Computed values

With the study of adsorption in HSE06+D4 (starting from r2SCAN+rVV10's structures), we obtain for hexagonal Mo$_3$Se$_8$W (11$\bar{2}$16) (space group P$\bar{6}$m2) an adsorption energy of H by HSE06+D4 of -0.80 eV.
With r2SCAN+rVV10, we obtain for tetragonal AgGaTe$_3$Zn (space group I$\bar{4}$2d) a shear modulus of 20 GPa and a Young's modulus of 53 GPa.
With the study of a defect (r2SCAN, against HSE06's band edges), we obtain for the point defect Ni$_{\mathrm{i}}$ in monoclinic O$_3$YZr (space group C2) a defect's formation energy in mid-gap, under the growth that favours it of 2.40 eV and an interstitial's formation energy in mid-gap, from its element of 1.58 eV.
Calculations on rhombohedral Co$_6$Ta$_7$ (space group R$\bar{3}$m) with r2SCAN meta-GGA (remark: the magnetic order is undecided) yield a net magnetic moment of 0.08 μB/atom.
Calculations on orthorhombic Ba$_2$NO$_3$P (space group Pnma) with r2SCAN meta-GGA yield a theoretical band gap of 4.09 eV.
Calculations on monoclinic CaGeI$_4$ (space group C2/m) with HSE06+D3 yield a theoretical least direct gap of 3.09 eV, a theoretical band gap with spin-orbit coupling of 2.83 eV, a density of 4.77 g/cm³ and an energy above competing phases of 7 meV/atom.
Calculations on monoclinic Fe$_3$Ni$_4$Zr$_2$ (space group C2/m) with r2SCAN meta-GGA (remark: the magnetic order is undecided) yield a largest atomic moment of 2.57 μB, a magnetisation of 0.75 T, a size of the spin polarisation at Fermi level of 33 % and a lead of parallel spins over the best other order of 4 meV per magnetic atom.
Calculations on trigonal strontium magnesium tantalate (Sr$_3$MgTa$_2$O$_9$) (space group P$\bar{3}$m1) with HSE06 hybrid DFT yield a formation energy of -3.11 eV/atom.
Calculations on rhombohedral As$_2$BaNi$_2$O$_8$ (space group R$\bar{3}$) with r2SCAN+U yield a net magnetic moment of 0.00 μB/atom.
Calculations on oxygen dissolved at low concentration in orthorhombic NPtTi$_2$ (space group Cmcm) with r2SCAN meta-GGA yield a heat of solution of O on N's site of -4.43 eV, a heat of solution of O on N's site at saturation of 0.23 eV and a change of volume by one atom of O on N's site of 0.0 Å³.
Calculations on trigonal CaMg$_{17}$S$_{18}$Se$_{18}$Zn$_{18}$ (space group P3m1) with r2SCANh yield a net magnetic moment of 0.00 μB/atom.
With the study of adsorption in HSE06+D4 (starting from r2SCAN+rVV10's structures), we obtain for the (010) surface of K2ZnTe2 (space group Ibam) an adsorption energy of CO by HSE06+D4 of -0.24 eV.